DFT results

Crystal; Space group; System; Functional; Result
ordered WSe1.25Te0.75; P3m1; -; optB88-vdW; formation energy -0.3 eV per atom
ordered Hf0.5Ti0.5SiS4; I-4m2; -0.75% [100] uniaxial strain; GGA-PBEsol; V/N 20 Å³/atom